Calculated properties

Calculations on monoclinic Ag2Ga2SO3 [C2] with GGA-PBEsol (remark: doubtful: the cell and its end members may not have kept one structure) yield an energy of mixing from AgGaS2 and AgGaO2 in the I-42d structure of 2.396 meV/atom.